DFT results

When Fe4Pt (I4/m, no. 87) is calculated with HISS, the total magnetic moment per atom is 2.4 μB/atom. We ran r2SCAN meta-GGA on a (101)-oriented surface of AgF2 (I4/mcm, no. 140) (slab thickness = 3.7 Å) and found that its surface formation energy is 0.3 J/m^2.